β-phase Ga2O3 (C2/m) at a doping level of 1.6×10²¹ cm⁻³ (Si substituting for 4.17% of the Ga atoms), periodic array of neutral dopants, site beside 4 O, at the undoped r2SCAN lattice, site symmetry m, no spin-orbit coupling
functional: r2SCAN
remark: not checked against measurements
calculated EC − EV of the undoped host: 2.964 eV

c-Ge (Fd-3m) at a substitutional Te doping level of 2.0×10²⁰ cm⁻³ (atomic fraction 0.463%), periodic array of neutral dopants, at the undoped r2SCAN lattice, no spin-orbit coupling, conduction band edge taken at L
functional: LAK on r2SCAN geometries
remark: not checked against measurements
calculated EC − EV of the undoped host: 0.754 eV

Al-substituted 3C-SiC (F-43m) at a doping level of 1.5×10²¹ atoms/cm³ (3.12% of C lattice positions), periodic array of neutral dopants, at the undoped r2SCAN lattice, no spin-orbit coupling
functional: LAK on r2SCAN geometries
remark: not checked against measurements
calculated EC − EV of the undoped host: 2.134 eV

F-43m GaAs containing 8.1×10²⁰ cm⁻³ of Si_As defects (3.7% of As sites), periodic array of neutral dopants, at the undoped r2SCAN lattice, no spin-orbit coupling
functional: TASK on r2SCAN geometries
remark: not checked against measurements
calculated EC − EV of the undoped host: 1.543 eV